DFT results

transition state for the gas-phase protolysis reaction ZrCl$_4$ + PH$_3$ → Zr(PH$_2$)Cl$_3$ + HCl, singlet path by ωB97X-D3(BJ) → Zr···Cl separation in the bond undergoing cleavage 2.72 Å, order of the breaking zirconium-chlorine bond from Mayer analysis 0.45, H···P separation in the bond undergoing cleavage 1.83 Å, order of the breaking hydrogen-phosphorus bond from Mayer analysis 0.34, length of the developing zirconium–phosphorus bond 2.64 Å, MBO of the forming Zr–P bond 0.82